Compound & Symmetry & System & Method & Energy in PBEsol above the mixture of its competing phases [meV per atom] \\
\hline
trigonal Sr3NiPt5 & P-3m1, no. 164 & compare: mixture & PBEsol against the same mixture relaxed again & -3 \\
orthorhombic NbMo2N3 & Pmn21, no. 31 & compare: mixture & PBEsol against the same mixture relaxed again & 21 \\
orthorhombic Li2Ca9Ni2Pd5N4 & Pmm2, no. 25 & compare: mixture & PBEsol against the same mixture relaxed again & 75 \\
hexagonal CaCuBi & P63/mmc, no. 194 & compare: mixture & PBEsol against the same mixture relaxed again & 44 \\
trigonal Cr2CoGa & P-3m1, no. 164 & compare: mixture & PBEsol against the same mixture relaxed again & 78 \\
hexagonal LaCo4B & P6/mmm, no. 191 & compare: mixture & PBEsol against the same mixture & 7 \\
rock-salt NbC & Fm-3m & compare: mixture & PBEsol against the same mixture relaxed again & 12 \\